Compound & Space group & System & Theory & Average DOS within approximately ±0.4 eV of the Fermi level [states/eV per atom] \\
\hline
Ag₄Cu₃Al & P3m1 & substitutional gallium on the aluminum site, 1 of 4 replaced & PBEsol & 0.283 \\
CoAuIn₃ & P3m1 & substitutional tin on the indium site (9-fold site), 1 of 18 replaced & HSE06 & 0.260 \\
TiTaRuAl₅ & P4/mmm & - & LDA & 0.638 \\
Ca₃Cu₃Zn₈ & C2/m & neutral zinc vacancy (5-fold site), supercell size: 28 atoms & PBEsol & 0.439 \\